Computed values

DFT (r2SCAN) gives PdRhO2 delafossite a shear modulus of 59 GPa and a Young's modulus of 162 GPa.

the study of adsorption in HSE06+D4 (starting from r2SCAN's structures) gives a Cu2C3Se3(110) slab (P-1) an adsorption energy of H by HSE06+D4 of 0.00 eV, an adsorption energy of CO by HSE06+D4 of -0.81 eV and an adsorption energy of H less that of CO by HSE06+D4 of 0.81 eV.

vdW-DF3-opt2 predicts that indium(II) sulfide (InS) (P6_3/mmc) has an exfoliation energy of 17.3 meV/Å², a depth of a free layer's highest filled level below the vacuum's of 6.609 eV, a net moment of a free layer of 0 μB per nm², a theoretical excess of a free layer's least direct gap over its band gap of 0.10 eV and a theoretical excess of a free layer's band gap over the crystal's of 1.12 eV.

DFT (r2SCAN) gives a TiPtAl(0001) slab (P6_3/mmc) a surface energy of 1.6 J/m2.

DFT-LDA gives YIn(AsO4)2 (I-4m2) (compare: mixture) a volume in LDA of 12.23 Å³ per atom and a formation energy in LDA of -2.174 eV per atom.

the study of a defect (r2SCAN+rVV10, against HSE06's band edges) predicts that Mo on Sn's site in Sn3O4 (P21/c) has a defect's formation energy in mid-gap, under the growth that favours it of 0.66 eV.

DFT (r2SCAN) predicts that La3Pd3Al (Cmcm) has a shear modulus of 13 GPa and a Young's modulus of 37 GPa.

an optimally tuned hybrid (PBE-based) gives wurtz-stannite Ag2CdGeS4 a tuned share of exact exchange at short range of 26.4 % and a spread of the Wannier function that it's tuned on of 2.18 Å².